Simulation summary

With PBEsol, we obtain for the (101) surface of BaRh2B2 (space group I4/mmm) (11.0 Å film) an E_vac − EF of 3.97 eV.